Formula & Symmetry & Case & Theory & Theoretical band gap [eV] \\
\hline
Si2SO3 & C2 & C2 order with 38% unlike pairs & DSH & 7.6 \\